Calculated properties

Formula; Symmetry; Theory; Formation energy per atom [eV atom⁻¹]
Hf6GaSn; Pm-3; r2SCAN; -0.22
orthorhombic AuNdSrTe3; Cmcm; r2SCAN+rVV10; -1.40
Ce3AmO8; R-3m; r2SCAN; -3.55
triclinic C7H14ClNS2Sn; P-1; r2SCAN+rVV10; -0.18